[WC] HgGeO3 (R32), -2% (0001) biaxial strain: volume = 11.6 Å³ per atom
[PBEsol] VHfCN (R3m), -1% (0001) biaxial strain: volume = 10.1 Å³ per atom